formula	system	functional	remark	Ta 4f7/2 core-level binding energy (CLBE, Fermi-level reference, aligned to one measured peak) [eV]
bare cubic TaN(100), distorted	surface Ta atom (bonded to 5 N, and to C of the adsorbate; 2.6 Å below the adsorbate-free surface's top heavy atom) beside reacted CF2 (split into C (on N and Ta) and 2 × F (on Ta)), coverage 0.65 per nm²	r2SCAN ΔSCF on r2SCAN+rVV10 geometries	its lab check passed, but had no case like this; the thin slab distorts; the surface is metastable, as it has a lower form; the slab is probably too thin, so it may be 0.4 eV off; its calibration, in a metal, may not carry over; other products may be lower	23.42